Calculated properties

| Formula | Space group | Functional | Result |
|---|---|---|---|
| rocksalt-derived Mg2N3Nb | C2/m, no. 12 | r2SCAN | electron density-of-states effective mass 0.52 m_e; effective conduction band density of states (300 K) 9.4e+18 cm^-3; spacing of the two lowest CBs 1.06 eV; mh* 0.79 m_e; density-of-states mass md* for holes 1.3 m_e; effective density of states in the valence band at room temperature 3.9e+19 cm^-3 |
| CaPtSrZn | Amm2, no. 38 | r2SCAN | ε2^inter(3 eV) 6.2; ε2^inter(5 eV) 3.2 |
| C10H6Cd2O10 | C2/c, no. 15 | r2SCAN+rVV10 | second-order elastic constant C46 2.3 GPa |
| MoTi3V | P21/m, no. 11 | r2SCAN | max. atomic-sphere spin moment ms 1.64 μB |
| C10H11N3O2 | P-1, no. 2 | r2SCAN+rVV10 | cell volume per atom 9.2 Å³ per atom |
| AlFe6V5 | Immm, no. 71 | r2SCAN | worst-axis resistivity scaling figure of merit ρ0 × λ 16.5 ×10⁻¹⁶ Ω m²; charge-current spin polarization Pj 36 % |
| Cl12OsTe2 | P-1, no. 2 | r2SCAN+rVV10 shifted to the HSE06 gap | computed absorption onset relative to the band gap 0.06 eV; direct absorption onset at α = 10 μm⁻¹ 3.14 eV; coefficient of direct absorption for 589 nm light 1.7 per μm; ideal solar cell efficiency for a 0.5 μm thick absorber with direct absorption only 22.0 % |
| Y8CoAl3 | P63mc | r2SCAN | cell volume per atom 26.1 Å³ per atom |
| Al2OP2Rb2 | C2/m, no. 12 | r2SCAN | number of 2p electrons per oxygen atom in filled states 5.2; normalized first moment of the occupied O 2p projected density of states about the VBM -3.93 eV |
| GeMoV6 | Cmmm, no. 65 | r2SCAN | ε2^inter(0.5 eV) 73; ε2^inter(0.75 eV) 66; ε2^inter(1 eV) 56; ε2^inter(1.25 eV) 47; ε2^inter(1.5 eV) 32; ε2^inter(2 eV) 26 |
| BNi3YZn | P6/mmm, no. 191 | r2SCAN | bulk elastic modulus 154 GPa |
| Cl8MgSn3 | C222, no. 21 | r2SCAN+rVV10 | average Bader volume of Mg 5.6 Å³; average Bader volume of Sn 22.4 Å³; average Bader volume of Cl 33.9 Å³ |